{"formula": "Ni4Zn3Si", "sg": "Im-3m", "xc": "DFT (r2SCAN)", "magnetic moment per atom [μB per atom]": 0.00}
{"formula": "titanium silicon carbide (Ti3SiC2)", "sg": "P63/mmc", "xc": "rev-vdW-DF2", "magnetic moment per atom [μB per atom]": 0.00}
{"formula": "AgPO4", "sg": "C2/c", "xc": "r²SCAN+rVV10", "magnetic moment per atom [μB per atom]": 0.00}
{"formula": "Li2Pd2Si", "sg": "I4/mmm", "xc": "r²SCAN+rVV10", "magnetic moment per atom [μB per atom]": 0.00}
{"formula": "Ba2Si3", "sg": "Cmcm", "xc": "DFT (r2SCAN)", "magnetic moment per atom [μB per atom]": 0.00}
{"formula": "Cu2VO5", "sg": "P21/c", "xc": "r²SCAN+U", "magnetic moment per atom [μB per atom]": 0.00}
{"formula": "Bi2O2(SO4)", "sg": "C2/c", "xc": "hybrid DFT (HSE06)", "magnetic moment per atom [μB per atom]": 0.00}
{"formula": "schafarzikite-type zinc antimonite", "xc": "HSEsol", "magnetic moment per atom [μB per atom]": 0.00}
{"formula": "CaSn2P2", "sg": "P63/mmc", "xc": "r²SCAN+rVV10", "magnetic moment per atom [μB per atom]": 0.00}
{"formula": "Er6Ga2Al", "sg": "Pnma", "xc": "r²SCAN+rVV10", "remark": "4f moments left out", "magnetic moment per atom [μB per atom]": 0.00}
{"formula": "NaInSn2", "sg": "P212121", "xc": "r²SCAN+rVV10", "magnetic moment per atom [μB per atom]": 0.00}
{"formula": "Ba7ZrN6", "sg": "Pbcn", "xc": "DFT (r2SCAN)", "magnetic moment per atom [μB per atom]": 0.00}
{"formula": "LiMnVO4", "sg": "Cmcm", "xc": "r²SCAN+U", "magnetic moment per atom [μB per atom]": 0.00}
{"formula": "NaLuO2", "sg": "R-3m", "xc": "r²SCANh", "magnetic moment per atom [μB per atom]": 0.00}
{"formula": "CsNO3", "sg": "Pmmn", "xc": "rev-vdW-DF2", "magnetic moment per atom [μB per atom]": 0.00}
{"formula": "NaGd2Te3", "sg": "C2/m", "xc": "DFT (r2SCAN)", "magnetic moment per atom [μB per atom]": 0.00}
{"formula": "YVNi2Sn2", "sg": "R3m", "xc": "DFT (r2SCAN)", "magnetic moment per atom [μB per atom]": 0.00}
{"formula": "sodium hexafluoroarsenate (NaAsF6)", "sg": "R-3", "xc": "r²SCAN+rVV10", "magnetic moment per atom [μB per atom]": 0.00}
{"formula": "Li3LaBi2", "sg": "P-3m1", "xc": "r²SCAN+rVV10", "magnetic moment per atom [μB per atom]": 0.00}
{"formula": "rock-salt scandium antimonide", "sg": "Fm-3m", "xc": "DFT (r2SCAN)", "magnetic moment per atom [μB per atom]": 0.00}
{"formula": "Ag4Au3", "sg": "Immm", "xc": "revTPSS", "magnetic moment per atom [μB per atom]": 0.00}
{"formula": "Sc3SiTe2", "sg": "P-3m1", "xc": "DFT (r2SCAN)", "magnetic moment per atom [μB per atom]": 0.00}
{"formula": "Pb2WO5", "sg": "C2/m", "xc": "DFT (r2SCAN)", "magnetic moment per atom [μB per atom]": 0.00}
{"formula": "U2Ru3P", "sg": "R-3m", "xc": "DFT (r2SCAN)", "magnetic moment per atom [μB per atom]": 0.35}
{"formula": "K3Tl3Bi2", "sg": "Cmcm", "xc": "DFT (r2SCAN)", "magnetic moment per atom [μB per atom]": 0.00}
{"formula": "CrRu3", "sg": "P63/mmc", "xc": "DFT (r2SCAN)", "magnetic moment per atom [μB per atom]": 0.20}
{"formula": "MgNi3B", "sg": "Pm-3m", "xc": "DFT (PBEsol)", "magnetic moment per atom [μB per atom]": 0.00}
{"formula": "Ag2Al2Te3Se", "sg": "C2", "xc": "r²SCAN+rVV10", "magnetic moment per atom [μB per atom]": 0.00}
{"formula": "HfZr4N5", "sg": "I4/m", "xc": "DFT (PBEsol)", "magnetic moment per atom [μB per atom]": 0.00}
{"formula": "L12-ordered AgAu3", "xc": "r²SCAN+rVV10", "magnetic moment per atom [μB per atom]": 0.00}
{"formula": "LaScGe2O7", "sg": "P21/c", "xc": "DFT (r2SCAN)", "magnetic moment per atom [μB per atom]": 0.00}
{"formula": "Bi2Te", "sg": "P-3m1", "xc": "r²SCAN+rVV10", "magnetic moment per atom [μB per atom]": 0.00}